Relaxed structures from a DFT study of the ligand transfer F* + AlCl(CH3)2 → Cl* + AlF(CH3)2, which hands Cl to a top Cd atom (originally bonded to 7 F) on CdF2(111)

They can include metastable forms and reference structures, such as a clean host or a free molecule. Learned potentials proposed many of the starting structures, and made any amorphous part.

A slab (36 Cd and 72 F atoms), relaxed in r2SCAN+rVV10 with the first 24 atoms held:
108
Lattice="13.1402 0 0 6.5701 11.3798 0 0 0 25" pbc="T T F"
F 0 -0.001 6.001
F 6.57 0 6.001
F 3.285 1.897 6.001
F 9.856 1.896 6.001
F 6.569 3.794 6.001
F 13.14 3.795 6.001
F 3.284 5.689 6.001
F 9.854 5.689 6.001
F 6.571 7.588 6.001
F 13.14 7.586 6.001
F 9.855 9.484 6
F 16.425 9.484 6.001
Cd 2.191 0 6.79
Cd 8.761 0 6.79
Cd 5.476 1.897 6.79
Cd 12.045 1.897 6.79
Cd 2.19 3.793 6.79
Cd 8.761 3.793 6.791
Cd 5.476 5.689 6.791
Cd 12.046 5.69 6.79
Cd 8.76 7.586 6.79
Cd 15.331 7.586 6.79
Cd 5.476 9.483 6.79
Cd 12.046 9.483 6.79
F 4.381 0 7.567
F 10.95 -0.001 7.568
F 7.666 1.898 7.566
F 14.233 1.895 7.565
F 4.38 3.795 7.566
F 10.951 3.794 7.567
F 7.665 5.688 7.567
F 14.237 5.689 7.567
F 4.38 7.585 7.566
F 10.951 7.586 7.567
F 7.668 9.484 7.569
F 14.235 9.482 7.565
F 2.19 0.002 9.118
F 8.76 0 9.116
F 5.476 1.897 9.115
F 12.042 1.897 9.117
F 2.19 3.793 9.116
F 8.76 3.791 9.12
F 5.476 5.69 9.117
F 12.046 5.689 9.117
F 8.761 7.584 9.117
F 15.33 7.587 9.116
F 5.475 9.48 9.115
F 12.047 9.485 9.115
Cd 4.38 0.001 9.892
Cd 10.949 -0.001 9.892
Cd 1.094 1.896 9.892
Cd 7.664 1.897 9.894
Cd 4.38 3.794 9.891
Cd 10.951 3.792 9.893
Cd 7.665 5.689 9.894
Cd 14.236 5.689 9.891
Cd 4.379 7.587 9.892
Cd 10.952 7.587 9.892
Cd 7.667 9.483 9.893
Cd 14.234 9.483 9.892
F 6.571 0 10.67
F 13.136 0 10.667
F 3.287 1.898 10.669
F 9.855 1.897 10.673
F 6.567 3.794 10.672
F 13.142 3.791 10.669
F 3.286 5.688 10.668
F 9.857 5.689 10.669
F 6.57 7.586 10.669
F 13.14 7.586 10.667
F 9.856 9.483 10.667
F 16.424 9.485 10.668
F 4.378 0.002 12.217
F 1.096 1.892 12.217
F 7.662 1.9 12.22
F 4.378 3.794 12.221
F 10.955 3.793 12.219
F 7.664 5.69 12.219
F 14.235 5.69 12.214
F 4.382 7.589 12.217
F 10.951 7.589 12.217
F 7.666 9.486 12.217
F 14.234 9.484 12.219
F 17.52 11.377 12.22
Cd 6.568 0.001 12.996
Cd 13.138 -0.001 12.996
Cd 3.283 1.897 12.994
Cd 9.856 1.897 12.997
Cd 6.568 3.795 12.996
Cd 13.143 3.794 12.994
Cd 3.286 5.692 12.994
Cd 9.855 5.691 12.994
Cd 6.571 7.589 12.994
Cd 13.14 7.587 12.993
Cd 9.855 9.486 12.997
Cd 16.424 9.483 12.994
F 2.192 -0.001 13.781
F 8.759 0.002 13.781
F 5.473 1.897 13.782
F 12.046 1.896 13.775
F 8.763 3.797 13.779
F 15.326 3.797 13.779
F 5.473 5.694 13.781
F 12.047 5.696 13.779
F 8.762 7.588 13.778
F 15.331 7.586 13.779
F 5.476 9.481 13.784
F 12.046 9.487 13.783

A slab (1 Al, 2 C, 36 Cd, 1 Cl, 72 F and 6 H atoms), relaxed in r2SCAN+rVV10 with the first 24 atoms held:
118
Lattice="13.1402 0 0 6.5701 11.3798 0 0 0 25" pbc="T T F"
F 0 -0.001 6.001
F 6.57 0 6.001
F 3.285 1.897 6.001
F 9.856 1.896 6
F 6.569 3.794 6.001
F 13.14 3.795 6.001
F 3.284 5.689 6.001
F 9.854 5.689 6.001
F 6.571 7.588 6.001
F 13.14 7.586 6.001
F 9.855 9.484 6
F 16.425 9.484 6.001
Cd 2.191 0 6.79
Cd 8.761 0 6.79
Cd 5.476 1.897 6.79
Cd 12.045 1.897 6.79
Cd 2.19 3.793 6.79
Cd 8.761 3.793 6.791
Cd 5.476 5.689 6.791
Cd 12.046 5.69 6.79
Cd 8.76 7.586 6.79
Cd 15.331 7.586 6.79
Cd 5.476 9.483 6.79
Cd 12.046 9.483 6.79
F 10.952 0.002 7.56
F 7.659 1.896 7.56
F 14.241 1.912 7.578
F 4.371 3.794 7.573
F 10.948 3.793 7.564
F 7.658 5.691 7.561
F 14.242 5.674 7.578
F 4.388 7.599 7.571
F 10.952 7.584 7.561
F 7.666 9.485 7.561
F 14.234 9.481 7.56
F 10.958 11.367 7.571
F 2.18 0.02 9.106
F 5.459 1.9 9.114
F 12.058 1.901 9.116
F 8.746 3.793 9.105
F 5.459 5.688 9.116
F 12.061 5.685 9.116
F 8.761 7.591 9.105
F 15.318 7.564 9.107
F 12.067 9.44 9.128
F 18.637 9.526 9.128
F 15.329 11.375 9.104
F 2.194 3.794 9.157
Cd 10.953 0.01 9.88
Cd 7.657 1.89 9.876
Cd 14.244 1.927 9.939
Cd 4.376 3.793 9.905
Cd 10.937 3.793 9.879
Cd 7.66 5.697 9.877
Cd 14.243 5.66 9.942
Cd 10.956 7.576 9.884
Cd 17.523 7.596 9.879
Cd 7.672 9.504 9.884
Cd 14.24 9.461 9.885
Cd 10.953 11.369 9.88
F 9.852 1.896 10.64
F 9.857 5.692 10.639
F 6.569 7.602 10.641
F 9.849 9.503 10.635
F 16.415 9.459 10.63
F 13.135 11.369 10.641
F 13.185 0.082 10.728
F 3.279 1.863 10.699
F 6.566 3.795 10.665
F 13.102 3.791 10.71
F 16.419 5.723 10.702
F 13.183 7.504 10.733
F 7.662 1.878 12.179
F 4.359 3.789 12.199
F 10.854 3.796 12.211
F 7.672 5.712 12.177
F 4.415 7.629 12.209
F 10.923 7.629 12.164
F 7.667 9.495 12.192
F 14.229 9.479 12.19
F 10.979 11.337 12.212
F 17.489 11.329 12.153
F 14.325 2.081 12.398
F 14.316 5.507 12.402
Cd 0.005 0.012 13.011
Cd 3.371 1.812 13.021
Cd 9.798 1.871 12.971
Cd 6.566 3.795 12.984
Cd 9.804 5.717 12.976
Cd 3.374 5.779 13.021
Cd 6.595 7.622 12.981
Cd 13.143 7.573 13.02
Cd 9.863 9.467 12.983
Cd 16.432 9.503 12.975
Cd 13.161 11.347 12.983
Cd 12.94 3.789 13.059
F 11.931 1.777 13.685
F 5.554 5.728 13.748
F 11.939 5.798 13.717
F 15.34 7.636 13.732
F 5.541 1.861 13.754
F 8.704 3.794 13.77
F 8.753 7.606 13.785
F 5.494 9.508 13.784
F 12.058 9.46 13.786
F 8.765 11.343 13.76
F 15.321 11.366 13.78
Cl 2.995 3.82 14.779
F 13.162 3.716 15.26
H 14.437 6.638 15.765
Al 14.414 4.14 16.37
C 14.445 6.057 16.693
H 1.498 1.747 17.251
H 13.575 6.373 17.277
H 15.332 6.372 17.25
C 14.714 2.746 17.688
H 2.564 2.826 18.144
H 13.986 2.796 18.502

A slab (1 Al, 2 C, 36 Cd, 1 Cl, 72 F and 6 H atoms), relaxed in r2SCAN+rVV10 with the first 24 atoms held:
118
Lattice="13.1402 0 0 6.5701 11.3798 0 0 0 25" pbc="T T F"
F 0 -0.001 6.001
F 6.57 0 6.001
F 3.285 1.897 6.001
F 9.856 1.896 6.001
F 6.569 3.794 6.001
F 13.14 3.795 6.001
F 3.284 5.689 6.001
F 9.854 5.689 6.001
F 6.571 7.588 6.001
F 13.14 7.586 6.001
F 9.855 9.484 6
F 16.425 9.484 6.001
Cd 2.191 0 6.79
Cd 8.761 0 6.79
Cd 5.476 1.897 6.79
Cd 12.045 1.897 6.79
Cd 2.19 3.793 6.79
Cd 8.761 3.793 6.791
Cd 5.476 5.689 6.791
Cd 12.046 5.69 6.79
Cd 8.76 7.586 6.79
Cd 15.331 7.586 6.79
Cd 5.476 9.483 6.79
Cd 12.046 9.483 6.79
F 10.953 0.007 7.561
F 1.1 1.904 7.569
F 7.665 1.897 7.561
F 4.366 3.798 7.579
F 10.938 3.794 7.568
F 7.66 5.69 7.562
F 14.247 5.681 7.579
F 4.381 7.586 7.567
F 10.951 7.586 7.56
F 7.671 9.489 7.561
F 14.238 9.479 7.562
F 10.958 11.369 7.568
F 2.197 0.014 9.113
F 5.463 1.918 9.106
F 12.055 1.91 9.113
F 8.719 3.797 9.125
F 5.463 5.686 9.123
F 12.071 5.69 9.107
F 8.761 7.583 9.106
F 15.333 7.574 9.122
F 12.07 9.449 9.124
F 5.477 9.485 9.104
F 15.328 11.378 9.105
F 2.191 3.794 9.153
Cd 10.947 0.006 9.876
Cd 1.096 1.898 9.895
Cd 7.647 1.903 9.884
Cd 4.354 3.81 9.942
Cd 10.94 3.797 9.875
Cd 7.656 5.694 9.884
Cd 14.263 5.675 9.942
Cd 4.383 7.59 9.899
Cd 10.966 7.573 9.884
Cd 7.673 9.484 9.877
Cd 14.244 9.477 9.883
Cd 10.959 11.372 9.874
F 6.557 0.021 10.631
F 9.848 1.902 10.638
F 9.88 5.688 10.632
F 9.864 9.479 10.639
F 3.314 1.89 10.688
F 6.492 3.798 10.719
F 13.12 3.814 10.688
F 3.301 5.717 10.74
F 13.184 7.522 10.719
F 6.569 7.594 10.655
F 16.434 9.486 10.654
F 6.566 11.372 10.65
F 10.94 0.025 12.191
F 1.09 1.886 12.182
F 7.665 1.904 12.192
F 10.893 3.783 12.203
F 7.725 5.695 12.159
F 4.412 7.642 12.24
F 10.957 7.591 12.192
F 7.692 9.486 12.191
F 14.212 9.538 12.158
F 10.97 11.326 12.202
F 4.219 3.808 12.384
F 14.329 5.558 12.384
Cd 0.002 0.003 12.974
Cd 3.32 1.787 12.991
Cd 9.823 1.9 12.986
Cd 6.564 3.799 13.008
Cd 13.028 3.768 12.991
Cd 9.839 5.696 12.98
Cd 6.617 7.62 12.979
Cd 13.148 7.584 13.008
Cd 9.874 9.457 12.986
Cd 16.432 9.54 12.979
Cd 13.155 11.369 12.979
Cd 3.364 5.826 13.128
F 5.509 1.868 13.737
F 5.641 5.727 13.715
F 12.004 5.703 13.738
F 15.279 7.749 13.713
F 8.758 0.021 13.784
F 12.019 1.882 13.767
F 8.737 3.793 13.785
F 8.78 7.594 13.783
F 5.504 9.534 13.765
F 12.057 9.464 13.785
F 8.763 11.348 13.768
F 1.953 3.382 14.053
Cl 16.328 5.523 15.704
Al 2.074 3.585 15.825
H 4.214 2.139 15.874
H 12.885 4.696 15.87
H 2.789 1.154 16.224
H 12.758 2.974 16.244
C 3.247 2.135 16.392
C 13.372 3.868 16.398
H 3.48 2.191 17.46
H 13.306 4.113 17.463

A slab (1 Al, 2 C, 36 Cd, 1 Cl, 72 F and 6 H atoms), relaxed in r2SCAN+rVV10 with the first 24 atoms held:
118
Lattice="13.1402 0 0 6.5701 11.3798 0 0 0 25" pbc="T T F"
F 0 -0.001 6.001
F 6.57 0 6.001
F 3.285 1.897 6.001
F 9.856 1.896 6.001
F 6.569 3.794 6.001
F 13.14 3.795 6.001
F 3.284 5.689 6.001
F 9.854 5.689 6.001
F 6.571 7.588 6.001
F 13.14 7.586 6.001
F 9.855 9.484 6
F 16.425 9.484 6.001
Cd 2.191 0 6.79
Cd 8.761 0 6.79
Cd 5.476 1.897 6.79
Cd 12.045 1.897 6.79
Cd 2.19 3.793 6.79
Cd 8.761 3.793 6.791
Cd 5.476 5.689 6.791
Cd 12.046 5.69 6.79
Cd 8.76 7.586 6.79
Cd 15.331 7.586 6.79
Cd 5.476 9.483 6.79
Cd 12.046 9.483 6.79
F 10.953 0.007 7.561
F 1.099 1.904 7.569
F 7.666 1.897 7.561
F 4.367 3.798 7.579
F 10.937 3.794 7.568
F 7.66 5.689 7.562
F 14.247 5.68 7.579
F 4.38 7.585 7.567
F 10.951 7.587 7.56
F 7.671 9.489 7.561
F 14.237 9.479 7.561
F 10.958 11.369 7.568
F 2.198 0.015 9.113
F 5.464 1.918 9.107
F 12.055 1.91 9.114
F 8.718 3.797 9.126
F 5.464 5.685 9.122
F 12.071 5.69 9.106
F 8.76 7.583 9.106
F 15.333 7.574 9.122
F 12.07 9.449 9.125
F 5.476 9.484 9.103
F 15.328 11.377 9.106
F 2.191 3.794 9.153
Cd 10.947 0.005 9.876
Cd 1.096 1.897 9.894
Cd 7.646 1.903 9.884
Cd 4.353 3.81 9.942
Cd 10.939 3.798 9.874
Cd 7.655 5.694 9.884
Cd 14.264 5.675 9.942
Cd 4.382 7.589 9.898
Cd 10.965 7.573 9.884
Cd 7.672 9.483 9.876
Cd 14.244 9.476 9.883
Cd 10.96 11.372 9.875
F 6.558 0.019 10.634
F 9.847 1.902 10.638
F 9.88 5.688 10.632
F 9.864 9.479 10.638
F 6.564 11.369 10.648
F 3.315 1.89 10.689
F 6.491 3.798 10.721
F 13.12 3.816 10.688
F 3.301 5.716 10.739
F 13.184 7.521 10.719
F 6.568 7.594 10.654
F 16.433 9.485 10.654
F 10.939 0.024 12.19
F 1.087 1.884 12.179
F 7.666 1.904 12.192
F 10.893 3.782 12.201
F 7.724 5.696 12.158
F 4.411 7.64 12.24
F 10.957 7.591 12.191
F 7.692 9.485 12.19
F 14.214 9.535 12.16
F 10.97 11.325 12.202
F 4.218 3.807 12.388
F 14.329 5.56 12.385
Cd 0.002 0.003 12.972
Cd 3.319 1.786 12.993
Cd 9.823 1.899 12.985
Cd 6.564 3.798 13.009
Cd 13.026 3.769 12.99
Cd 9.838 5.697 12.98
Cd 6.617 7.621 12.978
Cd 13.149 7.583 13.009
Cd 9.875 9.457 12.985
Cd 16.432 9.539 12.979
Cd 13.155 11.367 12.98
Cd 3.364 5.826 13.132
F 5.511 1.866 13.738
F 5.642 5.727 13.713
F 12.002 5.704 13.737
F 15.281 7.746 13.718
F 8.758 0.02 13.783
F 12.017 1.882 13.766
F 8.738 3.794 13.786
F 8.779 7.595 13.783
F 5.504 9.534 13.765
F 12.057 9.463 13.785
F 8.761 11.348 13.766
F 15.085 3.38 14.048
Cl 3.2 5.5 15.709
H 4.163 2.072 15.827
Al 15.203 3.576 15.82
H 12.897 4.732 15.879
H 2.723 1.135 16.24
H 12.73 3.003 16.201
C 3.215 2.104 16.377
C 13.361 3.879 16.386
H 3.488 2.169 17.435
H 13.291 4.091 17.457

A slab (1 Al, 2 C, 36 Cd, 1 Cl, 72 F and 6 H atoms), relaxed in r2SCAN+rVV10 with the first 24 atoms held:
118
Lattice="13.1402 0 0 6.5701 11.3798 0 0 0 25" pbc="T T F"
F 0 -0.001 6.001
F 6.57 0 6.001
F 3.285 1.897 6.001
F 9.856 1.896 6.001
F 6.569 3.794 6.001
F 13.14 3.795 6.001
F 3.284 5.689 6.001
F 9.854 5.689 6.001
F 6.571 7.588 6.001
F 13.14 7.586 6.001
F 9.855 9.484 6
F 16.425 9.484 6.001
Cd 2.191 0 6.79
Cd 8.761 0 6.79
Cd 5.476 1.897 6.79
Cd 12.045 1.897 6.79
Cd 2.19 3.793 6.79
Cd 8.761 3.793 6.791
Cd 5.476 5.689 6.791
Cd 12.046 5.69 6.79
Cd 8.76 7.586 6.79
Cd 15.331 7.586 6.79
Cd 5.476 9.483 6.79
Cd 12.046 9.483 6.79
F 4.385 0.006 7.566
F 10.952 0.004 7.562
F 7.653 1.9 7.576
F 14.223 1.898 7.567
F 4.391 3.781 7.578
F 10.947 3.794 7.56
F 7.664 5.688 7.562
F 14.24 5.695 7.567
F 10.952 7.591 7.559
F 17.517 7.583 7.566
F 7.668 9.49 7.559
F 14.246 9.467 7.574
F 2.199 0.014 9.111
F 8.75 0.015 9.106
F 5.48 1.888 9.15
F 12.007 1.908 9.126
F 2.209 3.8 9.107
F 8.75 3.787 9.119
F 5.472 5.685 9.118
F 12.053 5.687 9.104
F 8.753 7.589 9.101
F 15.357 7.551 9.146
F 12.057 9.493 9.11
F 18.608 9.479 9.104
Cd 10.934 0.01 9.882
Cd 7.64 1.905 9.938
Cd 14.227 1.904 9.875
Cd 4.406 3.773 9.93
Cd 10.941 3.799 9.881
Cd 7.668 5.7 9.882
Cd 14.253 5.681 9.902
Cd 4.384 7.579 9.901
Cd 10.956 7.587 9.872
Cd 7.659 9.491 9.874
Cd 14.248 9.469 9.89
Cd 10.951 11.374 9.887
F 13.13 0.006 10.631
F 13.165 3.8 10.648
F 9.863 5.699 10.642
F 9.849 9.467 10.641
F 3.269 1.924 10.681
F 9.775 1.899 10.717
F 6.582 3.827 10.708
F 3.343 5.603 10.743
F 6.563 7.594 10.661
F 13.134 7.583 10.655
F 16.423 9.513 10.652
F 13.174 11.358 10.693
F 10.965 0.027 12.196
F 14.187 1.878 12.191
F 10.99 3.795 12.158
F 14.259 5.721 12.211
F 7.719 5.763 12.204
F 10.955 7.59 12.196
F 17.468 7.627 12.188
F 14.27 9.404 12.222
F 7.661 9.512 12.181
F 10.933 11.365 12.156
F 7.487 1.915 12.365
F 4.491 3.633 12.4
Cd 13.123 0.017 12.986
Cd 3.188 1.844 12.995
Cd 9.849 1.92 13.009
Cd 13.126 3.802 12.98
Cd 3.34 5.609 13.034
Cd 9.889 5.721 12.978
Cd 6.576 7.649 12.982
Cd 13.096 7.561 13.006
Cd 9.844 9.493 12.977
Cd 16.475 9.528 12.998
Cd 13.17 11.266 12.994
Cd 6.681 3.948 13.07
F 8.789 0.011 13.719
F 8.899 3.836 13.735
F 15.286 3.765 13.723
F 5.488 5.82 13.716
F 12.03 1.913 13.784
F 12.033 5.674 13.776
F 8.775 7.637 13.77
F 5.507 9.52 13.778
F 12.018 9.47 13.763
F 8.73 11.362 13.782
F 5.191 1.364 14.116
Cl 15.348 7.564 14.433
F 6.351 3.407 15.194
Al 5.536 1.982 15.769
H 7.687 0.552 15.884
H 3.213 3.117 15.871
C 6.797 0.689 16.509
C 3.775 2.41 16.492
H 3.153 1.515 16.602
H 12.911 11.081 16.637
H 7.164 0.99 17.495
H 3.838 2.866 17.485

A slab (1 Al, 2 C, 36 Cd, 1 Cl, 72 F and 6 H atoms), relaxed in r2SCAN+rVV10 with the first 24 atoms held:
118
Lattice="13.1402 0 0 6.5701 11.3798 0 0 0 25" pbc="T T F"
F 0 -0.001 6.001
F 6.57 0 6.001
F 3.285 1.897 6.001
F 9.856 1.896 6.001
F 6.569 3.794 6.001
F 13.14 3.795 6.001
F 3.284 5.689 6.001
F 9.854 5.689 6.001
F 6.571 7.588 6.001
F 13.14 7.586 6.001
F 9.855 9.484 6
F 16.425 9.484 6.001
Cd 2.191 0 6.79
Cd 8.761 0 6.79
Cd 5.476 1.897 6.79
Cd 12.045 1.897 6.79
Cd 2.19 3.793 6.79
Cd 8.761 3.793 6.791
Cd 5.476 5.689 6.791
Cd 12.046 5.69 6.79
Cd 8.76 7.586 6.79
Cd 15.331 7.586 6.79
Cd 5.476 9.483 6.79
Cd 12.046 9.483 6.79
F 4.385 0.004 7.56
F 7.674 1.885 7.569
F 14.237 1.903 7.557
F 4.387 3.799 7.568
F 10.951 3.796 7.56
F 7.65 5.692 7.578
F 14.222 5.696 7.575
F 4.385 7.576 7.579
F 10.946 7.586 7.559
F 7.665 9.485 7.563
F 14.239 9.479 7.565
F 17.523 11.378 7.561
F 2.195 0.007 9.101
F 5.487 1.904 9.113
F 12.044 1.903 9.106
F 2.201 3.808 9.107
F 8.751 3.812 9.107
F 5.472 5.693 9.15
F 11.999 5.696 9.129
F 8.748 7.581 9.116
F 15.353 7.588 9.124
F 5.472 9.469 9.117
F 12.05 9.477 9.105
F 15.355 11.339 9.127
Cd 4.391 -0.001 9.875
Cd 7.673 1.888 9.879
Cd 14.236 1.908 9.873
Cd 4.386 3.789 9.888
Cd 10.932 3.801 9.882
Cd 7.631 5.699 9.94
Cd 14.226 5.698 9.887
Cd 4.401 7.57 9.949
Cd 10.934 7.591 9.88
Cd 7.67 9.495 9.882
Cd 14.251 9.464 9.898
Cd 17.531 11.373 9.879
F 0.003 0.007 10.642
F 3.285 1.894 10.648
F 9.843 1.906 10.63
F 13.145 3.81 10.64
F 9.859 9.491 10.645
F 13.154 11.363 10.645
F 6.597 3.788 10.689
F 9.757 5.698 10.726
F 16.41 5.693 10.692
F 6.59 7.619 10.717
F 13.143 7.582 10.653
F 16.481 9.426 10.741
F 4.401 0.01 12.183
F 10.946 0.054 12.17
F 7.669 1.848 12.196
F 14.231 1.917 12.178
F 4.391 3.775 12.18
F 10.962 3.802 12.169
F 14.204 5.702 12.219
F 10.97 7.594 12.167
F 14.257 9.459 12.208
F 7.71 9.564 12.209
F 7.453 5.702 12.404
F 4.468 7.434 12.374
Cd 13.162 0.073 12.979
Cd 3.294 1.89 12.98
Cd 9.875 1.897 12.966
Cd 6.59 3.682 13.023
Cd 13.114 3.805 12.981
Cd 16.362 5.594 13.002
Cd 9.82 5.699 13.009
Cd 13.06 7.589 12.999
Cd 9.887 9.527 12.98
Cd 16.472 9.539 13.031
Cd 13.163 11.349 12.983
Cd 6.655 7.757 13.075
F 8.806 3.763 13.684
F 8.885 7.632 13.726
F 18.617 9.641 13.728
F 2.218 0.048 13.775
F 8.774 0.02 13.774
F 5.478 1.854 13.782
F 12.049 1.927 13.776
F 15.295 3.739 13.765
F 11.988 5.676 13.772
F 12.034 9.512 13.772
F 5.14 5.109 14.239
Cl 15.291 7.603 14.393
F 6.337 7.192 15.187
H 8.005 4.473 15.716
Al 5.697 5.711 15.846
H 6.761 3.437 16.406
C 7.12 4.472 16.357
H 3.362 5.26 16.805
H 16.822 6.987 16.85
C 4.144 6.007 16.982
H 7.473 4.712 17.366
H 4.414 5.921 18.039

A slab (36 Cd, 1 Cl and 71 F atoms), relaxed in r2SCAN+rVV10 with the first 24 atoms held:
108
Lattice="13.1402 0 0 6.5701 11.3798 0 0 0 25" pbc="T T F"
F 0 -0.001 6.001
F 6.57 0 6.001
F 3.285 1.897 6.001
F 9.856 1.896 6.001
F 6.569 3.794 6.001
F 13.14 3.795 6.001
F 3.284 5.689 6.001
F 9.854 5.689 6.001
F 6.571 7.588 6.001
F 13.14 7.586 6.001
F 9.855 9.484 6
F 16.425 9.484 6.001
Cd 2.191 0 6.79
Cd 8.761 0 6.79
Cd 5.476 1.897 6.79
Cd 12.045 1.897 6.79
Cd 2.19 3.793 6.79
Cd 8.761 3.793 6.791
Cd 5.476 5.689 6.791
Cd 12.046 5.69 6.79
Cd 8.76 7.586 6.79
Cd 15.331 7.586 6.79
Cd 5.476 9.483 6.79
Cd 12.046 9.483 6.79
F 10.952 0.002 7.566
F 1.096 1.897 7.564
F 7.667 1.897 7.563
F 4.382 3.791 7.567
F 10.951 3.795 7.564
F 7.663 5.688 7.565
F 14.238 5.695 7.572
F 10.949 7.587 7.566
F 17.516 7.587 7.57
F 7.664 9.485 7.566
F 14.238 9.477 7.571
F 10.951 11.378 7.563
F 2.193 0.001 9.115
F 5.48 1.887 9.116
F 12.05 1.905 9.115
F 8.763 3.792 9.114
F 15.329 3.799 9.114
F 5.469 5.695 9.115
F 12.051 5.692 9.115
F 8.75 7.584 9.112
F 15.332 7.585 9.135
F 12.049 9.483 9.115
F 18.611 9.48 9.116
F 15.329 11.375 9.113
Cd 10.953 0.004 9.887
Cd 1.098 1.9 9.888
Cd 7.668 1.893 9.887
Cd 4.382 3.789 9.887
Cd 10.953 3.796 9.888
Cd 7.662 5.689 9.888
Cd 14.238 5.695 9.906
Cd 10.946 7.586 9.886
Cd 17.515 7.586 9.906
Cd 7.661 9.484 9.888
Cd 14.239 9.478 9.906
Cd 10.952 11.376 9.888
F 13.139 0.001 10.658
F 3.287 1.901 10.662
F 9.858 1.892 10.66
F 6.568 3.793 10.655
F 13.147 3.803 10.677
F 3.292 5.674 10.687
F 9.857 5.694 10.659
F 6.56 7.587 10.676
F 13.123 7.588 10.684
F 9.854 9.477 10.658
F 16.433 9.499 10.685
F 13.148 11.37 10.679
F 4.375 0.001 12.202
F 10.966 0.024 12.221
F 1.095 1.89 12.205
F 7.665 1.905 12.203
F 4.398 3.77 12.22
F 10.944 3.791 12.203
F 7.67 5.686 12.203
F 14.25 5.718 12.237
F 10.924 7.587 12.223
F 17.49 7.586 12.234
F 7.67 9.488 12.206
F 14.251 9.454 12.236
Cd 0.014 0.012 12.991
Cd 3.29 1.879 12.992
Cd 9.859 1.915 12.991
Cd 6.584 3.781 12.989
Cd 13.144 3.799 12.993
Cd 3.322 5.629 13.015
Cd 9.838 5.683 12.991
Cd 6.563 7.586 12.994
Cd 13.07 7.587 13.014
Cd 9.838 9.487 12.99
Cd 16.461 9.545 13.014
Cd 13.143 11.374 12.994
F 2.192 0 13.786
F 8.759 0.039 13.77
F 5.483 1.879 13.78
F 12.055 1.914 13.78
F 2.19 3.756 13.77
F 8.761 3.795 13.786
F 5.511 5.674 13.772
F 12.013 5.668 13.775
F 8.74 7.584 13.78
F 5.508 9.5 13.776
F 12.013 9.504 13.773
Cl 15.332 7.586 14.431
